Relaxed structures from a DFT study of the gas-phase protolysis TiF4 + PH3 → Ti(PH2)F3 + HF

They can include metastable forms and fragments. Learned potentials proposed many of the starting structures.

A free molecule (3 F, 2 H, 1 P and 1 Ti atoms, singlet), relaxed in ωB97X-D3(BJ):
7
pbc="F F F"
Ti -0.106 -0.582 0.624
F -1.68 -0.518 1.38
F 0.002 -1.866 -0.56
F 1.217 -0.621 1.764
P 0.122 1.527 -0.515
H -0.806 1.065 -1.492
H 1.25 0.995 -1.203
